DFT results

| compound | symmetry | theory | result |
|---|---|---|---|
| K2Cd2IrO6 | C2/m | r2SCAN meta-GGA | n-type DOS effective mass 3.6 m_0; electron effective density of states (Nc) at room temperature 1.7e+20 cm⁻³; energy distance to the next-lowest conduction band with the same spin orientation 0.26 eV; hole effective mass 2.9 m_0; hole DOS mass m_dh 6.5 m_0; effective valence band density of states (300 K) 4.1e+20 cm⁻³ |
| MnSeS | R3m | r2SCAN+rVV10 | n-type DOS effective mass 3.1 m_0; electron effective density of states (Nc) at room temperature 1.4e+20 cm⁻³; energy distance to the next-lowest conduction band with the same spin orientation 0.10 eV; hole effective mass 0.54 m_0; hole DOS mass m_dh 0.75 m_0; effective valence band density of states (300 K) 1.6e+19 cm⁻³ |
| KMnVS3 | Cmcm, no. 63 | r2SCAN meta-GGA | n-type DOS effective mass 3.4 m_0; electron effective density of states (Nc) at room temperature 1.6e+20 cm⁻³; energy distance to the next-lowest conduction band with the same spin orientation 0.28 eV; hole effective mass 0.39 m_0; hole DOS mass m_dh 1.1 m_0; effective valence band density of states (300 K) 3.1e+19 cm⁻³ |
| KAu(SO4)2 | C2/c, no. 15 | r2SCAN meta-GGA | n-type DOS effective mass 9.7 m_0; electron effective density of states (Nc) at room temperature 7.6e+20 cm⁻³; splitting between the lowest and second-lowest conduction bands 0.21 eV; hole effective mass 5.2 m_0; hole DOS mass m_dh 6.9 m_0; effective valence band density of states (300 K) 4.5e+20 cm⁻³ |